Within r²SCAN, Hf_Si in β-Si₃N₄ (total magnetic moment 0 μB for q = 0 and 1 μB for q = -1) (remark: such energies were too low in their lab check) is found to have a vertical emission energy for radiative electron capture at charge state 0 of 0.06 eV, a vertical optical ionization energy, electron to the conduction band, initial charge state -1 of 2.04 eV, a photon energy of vertical emission on hole capture at charge -1, if radiative of 2.95 eV and an E_opt (vertical), hole photoionization to the valence band from charge 0 of 4.93 eV.
Within HISS, Ru_Hf in monoclinic HfO₂ (total magnetic moment 3 μB for q = +1 and 2 μB for q = 0) (remark: the host also self-traps holes; such values missed their lab check) is found to have a photon energy of vertical emission on hole capture at charge 0, if radiative of 1.16 eV and an E_opt (vertical), hole photoionization to the valence band from charge +1 of 2.93 eV.
Within HISS, S_Si in diamond cubic Si (total magnetic moment 0 μB for q = +2 and 1 μB for q = +1) (remark: such values missed their lab check) is found to have a vertical emission energy for radiative electron capture at charge state +2 of 0.59 eV, a vertical optical ionization energy, electron to the conduction band, initial charge state +1 of 0.65 eV, a photon energy of vertical emission on hole capture at charge +1, if radiative of 0.77 eV and an E_opt (vertical), hole photoionization to the valence band from charge +2 of 0.83 eV.
Os_Zr in monoclinic ZrO₂ (total magnetic moment 2 μB for q = +2 and 3 μB for q = +1) was studied in HISS (remark: a lower electronic state was found; the host also self-traps holes; such values missed their lab check), where its photon energy of vertical emission on hole capture at charge +1, if radiative equals 0.26 eV and its E_opt (vertical), hole photoionization to the valence band from charge +2 equals 3.56 eV.
Within r²SCAN, Cᵢ in alpha-quartz SiO₂ (P3₂21, no. 154) (total magnetic moment 1 μB for q = +1 and 0 μB for q = 0) (remark: one charge is never the lowest (negative U); the same atoms are lower as another defect; such energies were too low in their lab check) is found to have a vertical emission energy for radiative electron capture at charge state +1 of 3.56 eV, a vertical optical ionization energy, electron to the conduction band, initial charge state 0 of 5.91 eV, a photon energy of vertical emission on hole capture at charge 0, if radiative of 0.70 eV and an E_opt (vertical), hole photoionization to the valence band from charge +1 of 3.05 eV.